First-principles data

With PBEsol on r2SCAN+rVV10 geometries, we obtain for a Pca2_1 ZrO2 (001) slab in vacuum (12 cation layers) (polar direction c, 27 Å² surface cell with 1 F⁻ attached to the positive face and 1 O exchanged for F on the negative face) (remark: not checked against measurements) a surface energy γ (mean of both faces, relative to the crystal and free HF and H2O at 0 K) of 0.97 J m⁻², an E_rel w.r.t. bulk monoclinic P21/c, HF(g) and H2O(g) at 0 K of 187.1 meV per cation, a bulk energy difference ΔE, parent phase minus monoclinic (P21/c) phase of 52.3 meV per cation and a vacuum level of the positively polarized surface relative to the negatively polarized surface of -0.66 eV. With LDA on r2SCAN+rVV10 geometries, we obtain for a freestanding Hf0.5Zr0.5O2 membrane with (111) faces and 5 cation layers, derived from the monoclinic P21/c polymorph (alternate-plane Hf/Zr ordering, ε_biaxial = -3%, bare surfaces) (remark: not checked against measurements) a surface energy γ (mean of both faces, relative to the equally strained crystal) of 1.52 J m⁻², a total energy referenced to the zero-strain bulk monoclinic phase (space group P21/c) of 471.3 meV per cation, a total energy of the uncleaved crystal at matching strain relative to that of undeformed monoclinic bulk (space group P21/c) of 34.3 meV per cation and an absolute electrostatic potential energy difference between the vacuum regions on either side of the slab of 0.04 eV. Calculations on a t-HfO2 (112) slab in vacuum (P42/nmc, 8 cation layers) (indices for (a, b, c) = (3.6, 3.6, 5.2) Å, 1 NH3(ads) per 36 Å² on each side) with LDA on r2SCAN+rVV10 geometries (remark: not checked against measurements; it may have no barrier to the lower form; only metastable) yield a surface energy γ (mean of both faces, relative to the crystal and free NH3 at 0 K) of 1.09 J m⁻², a total energy referenced to the bulk monoclinic (P21/c) crystal and isolated NH3 molecules at T = 0 K of 422.6 meV per cation and an E_ads per NH3 on the clean slab (negative if exothermic) of -1.877 eV. With r2SCAN+rVV10, we obtain for the 6-cation-layer rutile (P42/mnm) TiO2(101) slab in vacuum (-2% equibiaxial strain, adsorbate-free) (remark: not checked against measurements) a surface energy γ (mean of both faces, relative to the equally strained crystal) of 1.50 J m⁻² and an absolute electrostatic potential energy difference between the vacuum regions on either side of the slab of 0.00 eV. With rev-vdW-DF2, we obtain for a (101)-oriented surface of HfSi [Pnma] (outer planes as cut: Hf/HfSi/Si/Si at depths of 0.0/1.1/1.5/2.3 Å, axes: 6.9 × 3.8 × 5.2 Å) (remark: not checked against measurements) a surface energy γ of 2.59 J m⁻².